First-principles data

| formula | symmetry | system | method | remark | result |
|---|---|---|---|---|---|
| Pb2AcNaS4(100) surface | I4/mmm | film thickness 14.8 Å | BEEF-vdW | - | E_vac − E_CBM 3.35 eV |
| AgPd3Ca2As4 | P-4m2 | neutral silver interstitial, 40-atom cell, μi = μi(pure element) | r2SCAN+D3(BJ)-ATM+SOC | doubtful: it includes the strain energy of another functional's geometry | ΔEf 1.55 eV |
| Cu2Tl2GeTe4 | Fmm2 | - | HSE12 | doubtful | theoretical max. energy gap near EF 0.848 eV; theoretical energy separation between the highest filled and lowest empty states 0.848 eV |
| NaCsTe(100) surface | P4/nmm | film thickness 10.5 Å | r2SCAN+D4 | doubtful: it includes the strain energy of another functional's geometry | surface energy σ 0.31 J/m2 |
| delta-Al3Ni2 | P-3m1 | As substituting for Al (11-fold site), 1 in 18 | HSE12 | - | mean density of states in a window of roughly ±0.4 eV centred on EF 0.182 states/eV per atom |
| Pb2SrF6(001) surface | Immm | film thickness 18.6 Å | LDA | - | ionization potential 6.56 eV |
| TiVWMn | F-43m | - | r2SCAN-L | - | mean density of states in a window of roughly ±0.4 eV centred on EF 1.146 states/eV per atom |
| ordered Mg0.4Cd0.6Se0.6Te0.4(11-20) surface | R3m | film thickness 6.6 Å | HISS | - | theoretical minimum direct band gap 2.847 eV |
| CuAgCo2 | R3m | - | HSE12s | - | mean density of states in a window of roughly ±0.2 eV centred on EF 0.260 states/eV per atom; spin polarisation in the vicinity of the Fermi level -20.00 %; maximum site-projected spin moment 2.283 Bohr magnetons |
| Al2Ni3(100) surface | Fdd2 | film thickness 6.3 Å | HSE06 | doubtful: the cells may differ in a second way, such as a distortion that only some of them made, so their differences needn't come from the stated change | vacuum work function 4.77 eV |
| CuAgSb | P4/nmm | - | PET-OMat-S (machine-learned potential) | without LO-TO splitting | highest Γ-point phonon frequency 163 cm-1 |
| K2Te5 | C2/m | neutral K vacancy, 28-atom cell, K-rich | PET-OMat-S (machine-learned potential) | - | ΔEf 2.22 eV |
| spinel V2MgO4 | Fd-3m | vanadium-site calcium, 25% Ca-doped | r2SCAN | not the ground state | spin polarisation in the vicinity of the Fermi level 99.99 %; total magnetization of the cell 5 Bohr magnetons; maximum site-projected spin moment 1.386 Bohr magnetons |
| GaCuSr2(11-20) surface | R3m | film thickness 6.5 Å | WC | doubtful: it includes the strain energy of another functional's geometry | surface energy σ 0.81 J/m2 |
| Mo2STe3 | P-6m2 | neutral S interstitial, 48-atom cell, from the pure elements | HSE06 | doubtful: it includes the strain energy of another functional's geometry | ΔEf 1.93 eV |
| Pt2MoSi3 | Pmc2_1 | - | PBEsol+DMFT | - | theoretical band-gap energy 0.00 eV |
| PtNi5 | P4/mmm | (110) surface, 3.6 Å film | PBEsol | - | mean density of states in a window of roughly ±0.2 eV centred on EF 1.708 states/eV per atom; spin polarisation in the vicinity of the Fermi level -72.68 %; maximum site-projected spin moment 0.778 Bohr magnetons |
| CuUBa2O6(100) surface | I4/m | film thickness 11.4 Å | HISS | doubtful | vacuum work function 4.74 eV |
| wolframite-type VInO4(001) surface | P2/c | film thickness 9.8 Å | PBEsol | - | E_vac − E_CBM 5.07 eV |
| CoFe3Mn(100) surface | Imm2 | film thickness 4.8 Å | HISS | - | theoretical band-gap energy 0.00 eV |
| IrSr2BaO6 | C2/m | - | MACE-MPA-0 (machine-learned potential) | - | frequency of the highest optical mode at Γ in the computed cell 655.7 cm-1 |
| SrCa2YPt | P2/m | - | LDA | - | mean density of states in a window of roughly ±0.4 eV centred on EF 0.781 states/eV per atom |
| 1T-TiSe2 | P-3m1 | Co substituting for Ti, 1 in 9 | r2SCAN+rVV10 | - | a 3.515 Å; unit-cell edge length c 6.067 Å; avg. dopant–NN distance (6 neighbors) 2.441 Å; ΔV_atom/V_atom -1.801 % |
| VNiNa2F7 | Imma | neutral sodium-site vacancy (site 1 of 2), 44 atoms per supercell | PBEsol | not the ground state | total magnetization of the cell 15 Bohr magnetons; maximum site-projected spin moment 1.665 Bohr magnetons |
| In2Au4SbBi | I4/mmm | neutral Au-on-Sb antisite, 32-atom cell, from the pure elements | r2SCAN | - | ΔEf 0.49 eV |
| Al2Au2MgBa(11-20) surface | P-3m1 | film thickness 9.0 Å | r2SCAN+D4 | - | surface energy σ 0.95 J/m2 |
| Sb6STe8 | Cm | 2D slab, number of layers: 2 | HSE06+D3 | doubtful | E_vac − E_CBM 4.49 eV |
| LaO2 | Amm2 | - | HSE06 | - | theoretical minimum direct band gap 4.697 eV |
| CdZn3RhY | R3m | - | PBEsol | - | speed of sound (shear waves, polycrystal) 2.596 km s⁻¹; elastic Debye temperature θD 338.7 K |
| La2Pt3InGa4 | C222 | Cd substituting for Ga (site 1 of 3), 1 in 12 | r2SCAN | - | ΔE_sub 1.13 eV |
| CrInCs2I6(110) surface | Fm-3m | film thickness 16.6 Å | PBEsol | not the ground state | E_vac − E_CBM 4.76 eV |
| ordered GaTe0.5Se0.5 | P6_3mc | tellurium-site antimony, doped at 1 in 8, biaxially strained by +0.8% in the (0001) plane | LDA | doubtful: it includes the strain energy of another functional's geometry | ΔE_sub 1.14 eV |